First-principles data

Task: estimate the r2SCAN ΔSCF on r2SCAN+rVV10 geometries result for a surface Y atom (bonded to 5 O, and to S of the adsorbate; 1.5 Å below the adsorbate-free surface's top heavy atom; one of 3 alike) beside the adsorbed product of the step OH* + EtSH → SEt* + H2O on hydroxyl-terminated bixbyite Y2O3(111) with 3.1 bridging OH groups per square nanometer (coverage = 0.52/nm2) (remark: its lab check passed, but had no case like this; the product may have lower forms; less sure for a transition metal in a compound).
Answer: XPS chemical shift of Y 3d5/2 from the substrate component 0.24 eV, initial-state part of BE(Y 3d5/2) − BE(substrate Y 3d5/2) 0.31 eV and ΔBE_final(Y 3d5/2) vs. substrate peak -0.07 eV